Calculated properties

| Compound | Symmetry | Functional | Remark | ΔE_mix vs. P63/mmc LaPtAs and P63/mmc LaPtSb [meV atom⁻¹] |
|---|---|---|---|---|
| La4Pt4SbAs3 | Imm2 | HSE06 | doubtful: the cell and its end members may not have kept one structure | 9.946 |